| compound | space group | system | method | result |
|---|---|---|---|---|
| TlInSn2Bi2 | Pm, #6 | m/n superlattice, m = 1, n = 1 | PBEsol | energy of formation 0.02 eV/atom |
| VPt2Ga | P63/mmc | - | mBEEF | net moment 0.34 μB/atom |
| PdPtSi | P63mc, #186 | - | PBEsol | energy of formation -0.72 eV/atom |
| Co3Ru3Al5Ge | Cmm2 | 1 + 1 superlattice | PBEsol | energy of formation -0.57 eV/atom |